Calculated properties

## Al2Cu3Ge [R-3m]
r2SCAN results
ρλ along the c-axis: 9.922 10⁻¹⁶ Ω m²

## KNaLiVSe4 [I-4]
HSE06 results
remark: doubtful: the cell and its end members may not have kept one structure
energy relative to the composition-weighted average of KNa2VSe4 and KLi2VSe4 in their I-42m forms: -6.493 meV/atom

## ordered Cd0.6Hg0.4Se [R3m, no. 160], (10-10) biaxial strain, ε = +1%
HSE06 results
theoretical E_gap: 0.61 eV

## Ru7Al [Fm-3m, no. 225]
rMS-RPBEl results
V/N: 13.6 Å^3/atom

## chromium diarsenide (CrAs2) [C2/m, no. 12], uniaxially strained by +3% along [001]
HSEsol results
mean density of states in a window of roughly ±0.2 eV centred on EF: 0.097 states/eV per atom
energy relative to the unstrained structure: 11.26 meV/atom
uniaxial tensile stress (negative in compression): 8.418 GPa

## NiSi [Pmmn], +3.38% shear strain between [001] and [010]
PBEsol+DMFT results
largest paramagnetic-state d-shell local moment at long times: 0.010 μ_B
max. instantaneous d moment: 0.967 μ_B
quasi-particle mass in units of the bare band mass: 1.112

## In2O3 [Pbcn], +1.5% uniaxial strain along [010]
CHGNet 0.3.0 (machine-learned potential) results
energy relative to the unstrained structure: 1.262 meV/atom
uniaxial tensile stress (negative in compression): 2.237 GPa

## YClBr2 [C2/m, no. 12]
PET-OMat-S+D3(BJ) (machine-learned potential) results
ΔHf: -2.33 eV per atom

## TiAs2O6Cl2 [P-3, no. 147]
SCAN+rVV10 results
V/N: 19.3 Å^3/atom

## SrNiF6 [R-3m, no. 166]
PBEsol results
wavenumber of the lowest-lying optical phonon at the Brillouin zone centre (negative if imaginary): -41.88 cm⁻¹
mean clamped-ion dielectric constant: 3.347
static refractive index n(0) averaged over directions: 1.830
birefringence n∥ − n⊥ relative to the optic axis: 0.128

## AgCuAl2Te4 [I-4], +3% biaxial strain in the (100) plane
MN15-L results
theoretical minimum vertical band gap: 1.671 eV

## Pd5GeSi4 [P4/mmm], on the lattice of Ru5GeSi4
r2SCAN results
phonon-limited basal-plane resistivity at 300 K: 11.37 uOhm cm
phonon contribution to the c-axis resistivity at 300 K: 16.02 uOhm cm
electron-phonon coupling parameter: 0.470
electron mean free path at 300 K: 8.585 nm

## CsCl-type iron monosilicide, +2% biaxial strain parallel to (110), zero out-of-plane strain
HSE12s results
wavenumber of the lowest-lying optical phonon at the Brillouin zone centre (negative if imaginary): 270.1 cm⁻¹

## SbNbO4 [Cmc2_1, no. 36], (001) biaxial strain, ε = -1.6%
PBEsol results
wavenumber of the lowest-lying optical phonon at the Brillouin zone centre (negative if imaginary): 60.32 cm⁻¹

## LuWO4 [P2/c, no. 13], (010) biaxial strain, ε = +2.4%
PBEsol results
wavenumber of the lowest-lying optical phonon at the Brillouin zone centre (negative if imaginary): 76.47 cm⁻¹

## Hf2NbSe2Te4 [P3m1, no. 156], uniaxially strained by +1.5% along [11-20]
r2SCAN+D3(BJ) results
V/N: 27.7 Å^3/atom